Computed values

According to r²SCAN, a neutral O vacancy (4-fold site) in BiRu3O6 [R3] (30-atom cell) has a DOS near EF (about ±0.4 eV) of 0.625 states/eV per atom.
According to r²SCAN, triclinic Br5ClLiRbSn [P1] has a CBM effective mass of 0.88 m_0.
At the LAK level, Al substituting for Tl (site 1 of 2) in TlInBr3 [R3] (1 in 6) (remark: doubtful: it includes the strain energy of another functional's geometry) shows a ΔE_sub of 2.33 eV.
According to rev-vdW-DF2, a (100)-oriented tetragonal Pb2Pt surface [I4/mcm] (film thickness 10.5 Å) (remark: doubtful: it includes the strain energy of another functional's geometry) has a specific surface energy of 0.60 J/m2.